monoclinic TlCd$_{5}$O(OH)$_{6}$F$_{5}$ (space group Pm) by derived from G0W0@HSE06 -> ΔE$_{g}$ (G₀W₀ − HSE06) 1.06 eV